DFT results

crystal; symmetry; system; method; remark; result
Mg1 O3 Zn2; Imm2, No. 44; (010) facet, 14.7 Å film; PBE; -; electron affinity (EA) 4.50 eV
Ag2 O2 Pb1; C2/c, No. 15; point defect Zn_Ag (6-fold site), 25% Zn; PBE; -; "lattice constant a 8.728 Å; b-axis lattice constant 9.196 Å; c-axis lattice parameter 6.255 Å; average distance from the impurity site to the 2 nearest atoms 1.885 Å; change in cell volume per atom -1.345 %"
Co1 Fe1 Ni1; P3m1, No. 156; (11-20) facet, 3.7 Å film; PBEsol; -; "average DOS within approximately ±0.2 eV of the Fermi level 1.315 states/eV per atom; spin polarization near EF -73.99 %; maximum local spin moment 2.881 Bohr magnetons"
Mo1 S3 Se1 W1; Cm, No. 8; isolated sheet, 1 layer; HSE06@PBE; doubtful; electron affinity (EA) 3.78 eV
Bi3 S2 Sb1 Se1 Te3; Cm, No. 8; -; HSE06+D3(BJ); -; calculated energy band gap 0.62 eV
Cd1 Mg1 O2; R-3m, No. 166; (10-10) facet, 3.6 Å film; HSE03; -; ionization energy 5.50 eV
A15 Nb3Ga; Pm-3n, No. 223; point defect In_Ga, 1 in 8; PBEsol; -; average DOS within approximately ±0.4 eV of the Fermi level 1.232 states/eV per atom
O2 Zr1; -; film, in (010) orientation,, about 8 Å thick, with Ti for the outermost Zr; revPBE; -; electron affinity (EA) 2.56 eV
LaAlH6; R-3m; (11-20) surface, 6.4 Å film; PBEsol; -; "vertical distance between the film's topmost and bottommost nuclei 5.564 Å; shortest interatomic distance 1.700 Å"
ilmenite-type NaNbO3; R-3; (10-11) surface, 4.4 Å film; PBEsol; -; E_surf 0.65 J/m²
In3P2As; Imm2; (010) surface, 12.6 Å film; r²SCAN; -; electron affinity (EA) 4.11 eV
InGa3Se4; Cm; -; LDA; -; calculated lowest direct band-gap energy E_dir 0.491 eV